Calculated properties

Calculations on Al-V co-doped m-ZrO2 (P21/c), 3.12 cat% Al and 3.12 cat% V (fully relaxed, single Zr30AlVO64 SQS) with r²SCAN+rVV10 yield an ECN of O of 3.3 and a mean O bond length of 2.113 Å.
With r²SCAN+rVV10, we obtain for polar Pca2₁ Hf0.5Zr0.5O2 with cation-site Ta and anion-site N fractions of 12.5% and 6.25% respectively (fully relaxed, single Hf14Zr14Ta4O60N4 SQS) an ECN of O of 3.4, a mean O bond length of 2.130 Å, an ECN of N of 3.7 and a mean N bond length of 2.102 Å.
With r²SCAN+rVV10, we obtain for polar orthorhombic (Pca21) Hf0.5Zr0.5O2 with Sn on 6.25% of the cation sites ((111) thin film under +2% biaxial strain, one quasirandom Hf15Zr15Sn2O64 supercell) an ECN of O of 3.3 and a mean O bond length of 2.141 Å.
Calculations on charge-compensated Mg-doped tetragonal Hf0.75Zr0.25O2 (P42/nmc) with Mg on 3.12% of cation sites and vacancies on 1.56% of O sites (fully relaxed, single Hf23Zr8MgO63 SQS) with r²SCAN+rVV10 yield an ECN of O of 3.3 and a mean O bond length of 2.140 Å.
With r²SCAN+rVV10, we obtain for La/F co-doped o-Hf0.5Zr0.5O2 (nonpolar Pbcn, La on 3.12% of cation sites, F on 1.56% of anion sites) (fully relaxed, single Zr16Hf15LaO63F SQS) an ECN of O of 2.9, a mean O bond length of 2.091 Å, an ECN of F of 2.6 and a mean F bond length of 2.235 Å.